First-principles data

Q: What does PBE give for strontium titanium tin oxide (Sr2TiSnO6) (P4/mbm) (remark: doubtful: it includes the strain energy of another functional's geometry)?
A: The energy relative to the I4/m ordering is -5.165 meV per atom.

Q: What does PBE give for cubic lead titanate (Pm-3m) (Pmmm initial structure)?
A: The total energy with respect to the P4mm structure is 43.82 meV per atom.

Q: What does LDA give for alpha-silicon nitride (P31c) (ε_biax = +2.4% in the (0001) plane) (remark: doubtful)?
A: The directionally averaged hole effective mass (harmonic mean) is 1.242 mₑ.

Q: What does LDA give for ordered NiGe0.5Si0.5 (Pmm2)?
A: The D(E) averaged from about 0.2 eV below to about 0.2 eV above EF is 0.322 states/eV per atom and the average Fermi velocity is 5.740 10⁵ m/s.